Calculated properties

Within r²SCAN with HSE06 band edges, a Sc_Ba center in rhombohedral barium metatitanate (μ_i = μ_i(pure element) for every species) (remark: not checked against measurements) is found to have a formation energy for E_F in the middle of the band gap of -0.47 eV and a preferred defect charge q with the electron chemical potential at mid-gap of 1 e.
Within rev-vdW-DF2 with HSE06 band edges, P on O's site in ZnInGaO4 (R3m) (on the 3a site with 3 Ga neighbours at a mean 1.91 Å, with the pure elements as reservoirs) (remark: a lower state may be missing; an unsure finite-size correction; not checked against measurements) is found to have a formation energy for E_F in the middle of the band gap of 2.14 eV and a preferred defect charge q with the electron chemical potential at mid-gap of 5 e.
Within rev-vdW-DF2 with HSE06 band edges, a W_Mg center in ordered Mg0.5Zn0.5Se (P-4m2) (chemically ordered alloy, elemental reservoirs (Δμ_i = 0 for all species)) (remark: not checked against measurements) is found to have a formation energy for E_F in the middle of the band gap of 5.25 eV and a preferred defect charge q with the electron chemical potential at mid-gap of 2 e.
A Sc_Al center in ordered AlSb0.125As0.875 (F-43m) (ordered alloy, 16e Wyckoff site, 4-fold As coordination, average bond length 2.48 Å, chemical potentials of the pure elements) was studied in HSE06 (remark: a hybrid suits this metal reservoir poorly; not checked against measurements), where its formation energy for E_F in the middle of the band gap equals -0.61 eV, its preferred defect charge q with the electron chemical potential at mid-gap equals 0.00 e and its formation energy at the VBM for charge state 0 equals -0.61 eV.
A C_Sb center in ordered Ga0.5Al0.5Sb (P-4m2) (chemically ordered alloy, elemental reservoirs (Δμ_i = 0 for all species)) was studied in rev-vdW-DF2 with HSE06 band edges (remark: not checked against measurements), where its formation energy for E_F in the middle of the band gap equals 1.56 eV and its preferred defect charge q with the electron chemical potential at mid-gap equals -1 e.